Computed values

Calculations on AgTa2Te4 in Pm with r²SCAN+rVV10 yield an electric field gradient (EFG) Vzz at silver nuclei of -8.17 ×10²¹ V/m² and an asymmetry parameter η of the Ag EFG tensor of 0.26.
With DFT-r2SCAN, we obtain for Ti4SnN2Se in P-6m2, no. 187 an electric field gradient (EFG) Vzz at tin nuclei of -28.5 ×10²¹ V/m², an asymmetry parameter η of the Sn EFG tensor of 0.00, an electric field gradient (EFG) Vzz at nitrogen nuclei of -0.28 ×10²¹ V/m², an asymmetry parameter η of the N EFG tensor of 0.00, an unsigned quadrupole coupling constant (QCC) of N of 0.139 MHz and a highest N NQR frequency of 0.104 MHz.
With DFT-r2SCAN, we obtain for HoRuGa3 in Pm-3m, no. 221 an electric field gradient (EFG) Vzz at ruthenium nuclei of 2.96 ×10²¹ V/m², an asymmetry parameter η of the Ru EFG tensor of 0.00, an unsigned quadrupole coupling constant (QCC) of Ru of 32.9 MHz and a highest Ru NQR frequency of 9.88 MHz.
With DFT-r2SCAN, we obtain for C15 HfFe2 in Fd-3m an electric field gradient (EFG) Vzz at hafnium nuclei of 0.00 ×10²¹ V/m², an electric field gradient (EFG) Vzz at iron nuclei of -5.21 ×10²¹ V/m² and an asymmetry parameter η of the Fe EFG tensor of 0.00.